Formula & Symmetry & Functional & Remark & Formation energy referenced to the Fd$\bar{3}$m phases of GeSi$_2$N$_4$ and ZrSi$_2$N$_4$ [meV atom⁻¹] \\
\hline
ZrGeSi$_4$N$_8$ & F$\bar{4}$3m & revPBE & doubtful: it includes the strain energy of another functional's geometry & 16.74 \\